According to DD-r2SCAN, vanadium (V, which isn't a vacancy) on Zr's site in monoclinic ZrO2 (P21/c) (net spin 1 μB at charge 0 and 2 μB at charge -1) (remark: the carrier changes its orbital on the way; the host also self-traps holes; from an extrapolated curve; such barriers missed their lab check, and real ones can be far lower) has a hole capture barrier Eb (classical, CCD, initial charge state q = -1) of 1.02 eV.
At the HSE06-D3(BJ)//r2SCAN+rVV10 level, the etch step (*O)3Si(OH) + HF(g) + NH3(g) → (*O)2SiF(OH) + *OH + NH3(g) (HF breaking the Si-O back bond, with NH3 as the proton's relay) on hydroxylated (101) surface of α-cristobalite SiO2 with 4.9 single silanol groups nm⁻² (1.63 nm² surface cell) (remark: r2SCAN+rVV10 missed its lab check on barriers; a barrierless path may exist; a higher saddle may lie on the way; the product is barely a minimum; the saddle covers only a later part of the step; the saddle covers only part of the step) shows an Ea,rev (from the adsorbed products) of 0.01 eV.
At the one-shot HSE06 on r2SCAN+rVV10 orbitals and geometries level, an isolated slab of 6 cation layers cleaved from bulk rutile TiO2 (P42/mnm) along the (101) plane (2×1 cell, on both faces each of 1 O replaced by 2 Cl, 50 Å² cell) (remark: not checked against measurements; the k-mesh can miss a band edge) shows a mean ionization potential (IP) of the top and bottom surfaces of 8.80 eV.
According to ωB97X-D3(BJ), gaseous Rh(GeH2Cl)(CO)2 has a magnitude of the dipole moment of 0.92 D.
At the PBEsol on HSE06 geometries level, a germanium atom occupying a silicon lattice site paired with an oxygen atom occupying a carbon lattice site (Ge_Si–O_C) in 4H-SiC (4H polytype, charge +1, spin 1/2, on the hexagonal site of C and the quasi-cubic site of Si, about Cs symmetry, nucleus: Si with 4 C at 1.87 to 1.89 Å, 3.09 Å from the atom with the most spin, mean of 2 alike) shows a local spin population from Voronoi analysis of 0.009 electrons.
According to LDA on r2SCAN+rVV10 geometries, a free-standing (100) slab of polar orthorhombic (Pca21) Hf0.5Zr0.5O2 with 6 cation layers (c as the polar axis, Hf layers alternating with Zr layers, each surface carrying 2 adsorbed H2O per 26 Å²) (remark: the same calculation in r2SCAN+rVV10 missed its lab check; the bare film is only metastable) has an energy of adsorption on the initially bare film, per H2O (negative when energetically favoured) of -1.829 eV.
According to HSE06 ΔSCF on r2SCAN+rVV10 geometries, a C atom (in C2H6Ga; bonded to 3 H and Ga) of reacted GaMe3 (split into C2H6Ga (on Al and F) and CH3 (on Al)) on AlN(0001), with three F for every four top Al atoms (coverage 1.00 per nm²) (remark: its lab check passed, but had no case like this; the slab has an unscreened polarization field; the slab's own field lowers the top's lines by roughly 0.55 eV against the substrate's; other products may be lower) has a C 1s BE (vs. E_vac of the adsorbate-free surface, one-point calibration to experiment) of 289.95 eV.
According to r²SCAN, a Zn atom (with a share of the trapped electrons; neighbours O at 1.97, 2.03 and 2.08 Å; nearest metal Zn at 2.42 Å; 1.64 Å from the defect) at an O vacancy with one H 2.4 Å away (charge -1; as H on metal; the missing O was bonded to 1 In, 1 Ga and 2 Zn; the metals nearest to the vacant site are Zn at 1.5 Å, Zn at 1.6 Å, In at 2.0 Å, Ga at 3.0 Å and Ga at 3.6 Å) in amorphous indium gallium zinc oxide with an atomic ratio of In:Ga:Zn = 1:1:2 (remark: not checked against measurements; a learned potential made the glass; it may ionize in a larger cell; metals trap two of the electrons, and in HSE06 such forms are almost never as stable as charge +1; includes a lasting rearrangement of the glass; without the cell's charged background, about 0.2 eV higher per unit of positive charge; with the core hole its sign may differ) has a Zn 1s binding energy shift in the initial-state approximation, relative to the Zn mean in the pristine film of 0.38 eV and a Zn 1s binding energy shift in the initial-state approximation, relative to the same atom without the defect of 0.43 eV.
According to PBEsol ΔSCF on r2SCAN+rVV10 geometries, a Cl atom (bonded to Ga of the surface) of reacted SiH2Cl2 (split into SiH2 (on O) and 2 × Cl (on Ga)) on beta-Ga2O3 (010) (clean surface) (surface coverage 0.73 nm⁻²) (remark: not checked against measurements; the surface is metastable, as it has a lower form; other products may be lower) has a Cl 2p3/2 binding energy shift relative to Cl bonded to Si in gas-phase SiH2Cl2 of -1.97 eV.
At the HSE06 level, interstitial H near the interface of HfO2 on Si(001) (0.1 Å into the amorphous HfO2 from interface 2, the lower (001) face of Si against HfO2, bonded to 2 Si at charge +1, bonded to 1 Si at charge -1) (remark: one site in one model; its rebonding leaves an atom further out short of a bond; this method missed its lab check) shows an isotropic 29Si hyperfine parameter at the most spin-polarized atom in charge state 0 of -246.9 MHz.
At the DD-PBE0 on HSE06 geometries level, Al on Si's site next to Al on Si's site in Si2N2O (Cmc21) (charge -1, spin 1/2, about C1 symmetry, nucleus: O with 1 Si at 1.59 Å and 1 Al at 1.70 Å, 2.81 Å from the atom with the most spin) shows an isotropic ¹⁷O HFCC of -10.6 MHz, an anisotropic ¹⁷O hyperfine coupling constant b (A∥ = a + 2b) of -2.42 MHz, a ¹⁷O NQCC of -3.45 MHz and a local spin population from Voronoi analysis of 0.013 electrons.
At the r2SCAN+rVV10 level, Nb_5/CH3–Si(111) (one CH3 on each top-layer Si atom) (lowest total energy among the structures sampled, no cluster-surface reaction) (remark: this method missed its lab check; rests on an intact structure that is metastable against reacting with the surface) shows a formation energy per atom with respect to bulk metal of 3.15 eV, an Eb = (E_slab + n E_atom − E_cluster/slab)/n of 3.61 eV and a fragmentation energy into adsorbed clusters of 3 and 2 atoms of 5.55 eV.
At the ωB97X-D3(BJ) level, the gas-phase protolysis TaH3Cp2 + HCOOH → TaH3(HCOO)Cp + CpH shows an activation entropy at 298 K and 1 bar relative to the separated reactants on the singlet surface of -150.6 J/(mol K) and a ZPE(TS) − ΣZPE(isolated reactants) for the singlet path of -12.5 kJ mol⁻¹.
According to RPBE//r2SCAN+rVV10, the reaction F* + SiMe3* → SiMe3F (ligand's removal by a reducing agent's fragment; following SiMe3F → SiMe3* + F*; the grafted Si is bonded to one Ir of the surface) on pristine Ir(111) surface (1.02 nm² surface cell) (remark: not checked against measurements) has an activation energy of 0.66 eV.
According to TASK on r2SCAN geometries, BN in the cubic F-43m structure with 1.56% of the B atoms replaced by Ge (1.3×10²¹ cm⁻³) (neutral dopants arranged periodically, fixed undoped r2SCAN cell, without spin-orbit interaction) (remark: not checked against measurements) has a Fermi energy above the conduction band edge for jellium doping of the pure host to the same electron density of 0.510 eV.
According to PBE0-D3(BJ)/SMD//B3LYP-D4, the oxidative attack of aqueous H2O2, together with HF, on the Ge–Si bond of the SiGe model cluster Ge(OH)3-SiH3 (microsolvated by 3 additional waters, 1 M etchant with its components preassociated, oxidation via a stepwise route) (remark: this method missed its lab check; in ωB97M-V/SMD it lies below a neighboring minimum, so is no barrier from that side) has a free energy at 25 °C of the third activated complex (2 hydrogen transfers) with the separated reactants taken as zero of 11.1 kJ mol⁻¹.
According to rev-vdW-DF2, the band of the C-N stretch of N bonded to C and Mo (mixed with the Mo-N stretch of N bonded to C and Mo; the higher in wavenumber of 2 such; one mode per cell) at the reacting site after the step N-H* + Mo(NtBu)2(NMe2)2 → N-Mo(NtBu)2(NMe2)* + HNMe2 on β-Si3N4(0001) with 6.0 NH2/nm² and 6.0 NH/nm² (cell area 1.5 nm²) (remark: not checked against measurements; the product may have lower forms) has an IR intensity per cell with the field normal to the surface of 47 km/mol.
According to G0W0@ωB97X-D3(BJ)//ωB97X-D3(BJ), gaseous AlHEt2 (name: diethylhydridoaluminium) (remark: not checked against measurements) has a negative of the energy of occupied level 2 relative to vacuum, counted from the highest, degenerate levels grouped of 10.3 eV, a negative of the energy of occupied level 3 relative to vacuum, counted from the highest, degenerate levels grouped of 12.4 eV, a negative of the energy of occupied level 4 relative to vacuum, counted from the highest, degenerate levels grouped of 12.6 eV, a negative of the energy of occupied level 5 relative to vacuum, counted from the highest, degenerate levels grouped of 12.9 eV, a negative of the energy of occupied level 6 relative to vacuum, counted from the highest, degenerate levels grouped of 13.2 eV and a negative of the energy of occupied level 7 relative to vacuum, counted from the highest, degenerate levels grouped of 14.6 eV.
According to PBEsol ΔSCF on HSE06 geometries, a Si atom (bonded to 4 O at 1.59 to 1.68 Å; 2.8 Å from the defect's centre; 3.6 Å into the amorphous SiO2 from the interface) at an O vacancy (charge +2; 2.9 Å into the amorphous SiO2 from the interface) in a stack of atomistic model 2 of the all-amorphous SiO2-on-InGaZnO4 stack (remark: atoms' shifts narrowly missed their lab check; one small model of the interface; includes a wider rearrangement of the stack; atoms move off their sites; the frozen core made Si's shifts 12% too large in test molecules) has a Si 2p chemical shift relative to the same atom in the absence of the defect of 0.56 eV, a Si 2p ΔBE, initial-state part (with defect minus without, same atom) of 0.60 eV and a Si 2p chemical shift due to final-state effects, relative to the same atom in the defect-free system of -0.04 eV.
At the r2SCAN+rVV10 level, the reaction Hf-O + HCl → Hf-Cl + H-O of one molecule with one Hf-O bond in Hf2Si2O5N2 in non-crystalline form (at one 2.24 Å bond picked for a low transition state, with the attacked Hf bonded to 3 O and 2 N, and the leaving O to 1 Si and 2 Hf at angles of 110° and 112° to the bond, in the product) (remark: a learned potential made the glass; other bonds change too; the molecule falls apart with no barrier; the attacked bond doesn't fully break) shows a Bader effective charge of the Hf being attacked of 2.46 e, a Bader charge of the leaving oxygen of -1.48 e, a QTAIM charge of the molecule's Cl atom of -0.72 e and an AIM charge on the hydrogen atom being transferred of 0.67 e.
According to G0W0@ωB97X-D3(BJ)//ωB97X-D3(BJ), gaseous P(NMe2)3 (name: tris(dimethylamino)phosphine) has a negative of the energy of occupied level 13 relative to vacuum, counted from the highest, degenerate levels grouped of 15.2 eV, a negative of the energy of occupied level 14 relative to vacuum, counted from the highest, degenerate levels grouped of 15.7 eV, a negative of the energy of occupied level 15 relative to vacuum, counted from the highest, degenerate levels grouped of 16.3 eV, a negative of the energy of occupied level 16 relative to vacuum, counted from the highest, degenerate levels grouped of 16.3 eV and a negative of the energy of occupied level 17 relative to vacuum, counted from the highest, degenerate levels grouped of 17.9 eV.
At the r²SCAN level, an N vacancy with added Cl near the interface of SiO2 on the polar faces of GaN (1.3 Å into the GaN from interface 1, the Ga face, (0001), of GaN against SiO2) (remark: one site in one model; the same calculation in HSE06 missed its lab check) shows an E(+2/+1) − EV, with EV of GaN of 1.62 eV and an E(+1/0) − EV, with EV of GaN of 1.97 eV.
According to r2SCAN+rVV10, a shorted capacitor of polar (Pca21) Hf0.5Zr0.5O2 (111) between Ir(111) electrodes (6 cation planes thick, ordered alloy, fcc Ir strained to fit the film, abrupt single-domain model, polarization counted from cubic fluorite, with 1 O removed for each outermost cation at its top interface, polarized toward the top interface, planes counted from the interface that the polarization points away from) (remark: not checked against measurements) has an average cation charge from Bader analysis in cation layer 1 of 2.60 e, an average cation charge from Bader analysis in cation layer 2 of 2.67 e, an average cation charge from Bader analysis in cation layer 3 of 2.67 e, an average cation charge from Bader analysis in cation layer 4 of 2.67 e, an average cation charge from Bader analysis in cation layer 5 of 2.67 e and an average cation charge from Bader analysis in cation layer 6 of 2.14 e.
According to PBE0-D3(BJ) on r2SCAN+rVV10 geometries, the reaction Ca-O + HF → Ca-F + H-O of one molecule with one Ca-O bond in CaMgSi2O6 in non-crystalline form (at one 2.29 Å bond picked for a low transition state, with the attacked Ca bonded to 7 O, and the leaving O to 1 Si, 1 Mg and 1 Ca at angles of 93° and 143° to the bond) (remark: a learned potential made the glass; the molecule falls apart with no barrier) has a calculated product-state energy gap of the cell at the Gamma point of 6.61 eV.
At the HISS level, an O dangling bond (backed by one Ge) with F in place of the O near the interface of GeO2 on Ge(001) (model 2) (within non-crystalline GeO2, 4.3 Å from interface no. 2) (remark: one site in one model; shallow levels aren't counted) shows a charge state stable for all Fermi levels in the Ge band gap of 0.00 e.
According to r2SCAN on HSE06 geometries, an indium atom occupying a hafnium lattice site paired with a niobium atom occupying a hafnium lattice site (In_Hf–Nb_Hf) in monoclinic HfO2 (P21/c) (charge -1, spin 1/2, about C1 symmetry, nucleus: Hf with 7 O at 2.05 to 2.25 Å, 3.4 Å from the atom with the most spin) (remark: hardly checked against measurements for such a metal; the isotropic part lacks core polarization) has a ¹⁷⁷Hf Fermi contact hyperfine interaction of 4.06 MHz and a ¹⁷⁷Hf dipolar HFC A_dip (A∥ = A_iso + 2A_dip) of 0.51 MHz.
At the transition-state theory on PBEsol with r2SCAN+rVV10's prefactor level, the isolated Sn adatom on Ag(111) at an A step (square microfacet) (remark: the same calculation in r2SCAN+rVV10 missed its lab check on barriers; the prefactor is assumed, and may be tenfold off; only a scale, as the barrier is under 3 kT) shows a step-edge exchange rate per path for adatom descent at 25 °C of 1.5e+11 s⁻¹, a step-edge exchange rate per path for adatom descent at 100 °C of 2.4e+11 s⁻¹, a step-edge exchange rate per path for adatom descent at 250 °C of 4e+11 s⁻¹ and a step-edge exchange rate per path for adatom descent at 400 °C of 5.3e+11 s⁻¹.
At the DLPNO-CCSD(T)/CBS//B3LYP-D4 plus ωB97M-V/SMD solvation level, the S(O)2(OH)(OOH) + SiH3(GeH3) reaction yielding H2SO4 + SiH2(OH)(GeH3) in water (1 M undissociated species in pure water, implicit solvent only) (remark: checked against only a few measurements) shows a free energy of reaction ΔGr (T = 25 °C) of -438.9 kJ mol⁻¹.
At the HSE06 level, Hf on La's site next to N on O's site in hexagonal La2O3 (P-3m1) (charge +1, spin 1/2, on the O site with 6 La at a mean 2.73 Å, about C1 symmetry, nucleus: La with 6 O at 2.36 to 2.71 Å and 1 N at 2.75 Å, 2.75 Å from the atom with the most spin) (remark: this charge is never the stable one; the isotropic part lacks core polarization) shows a smallest-magnitude principal value of the HFC tensor A(¹³⁹La) of -8.70 MHz, a lanthanum-139 principal hyperfine constant A2 (second largest in magnitude) of -12.7 MHz and a principal ¹³⁹La hyperfine coupling of largest magnitude of -15.0 MHz.
According to r2SCAN+rVV10, the reaction Si-O + NH3 → Si-NH2 + H-O of one molecule with one Si-O bond in amorphous Zn2SiO4 (at one 1.6 Å bond picked for a low transition state, with the attacked Si bonded to 4 O, and the leaving O to 1 Si and 1 Zn at an angle of 109° to the bond, with the molecule beside it, before it reacts) (remark: a learned potential made the glass; other bonds change too) has a Si···O separation of the attacked centre and the leaving atom of 1.63 Å, an interatomic distance from the attacked Si center to the N of the reacting molecule of 3.21 Å, a r(N_mol···H_transferred) of 1.03 Å and a distance d(O–H) between the leaving and transferred atoms of 1.75 Å.
According to PBE0-D3(BJ)//ωB97X-D3(BJ), the product-complex minimum on the gas-phase potential energy surface for the protolysis RuO(OH)2F2 + H2O → RuO(OH)3F + HF (S = 0) (remark: not checked against measurements) has a relative enthalpy at 298 K (vs. separated reactants) of -55.5 kJ mol⁻¹.
According to rev-vdW-DF2//r2SCAN+rVV10, the ligand transfer F* + Zn(CH3)2 → CH3* + ZnF(CH3), which hands CH3 to the added Al atom (originally bonded to 5 F) on α-AlF3(01-12) with an added AlF3 monomer (1.92 nm² surface cell) (remark: r2SCAN+rVV10 missed its lab check on barriers) has an activation energy Ea, referenced to the adsorbed state of 1.19 eV, a transition state energy with respect to the separated reactants of 0.52 eV and an Ea,rev (from the adsorbed products) of 1.21 eV.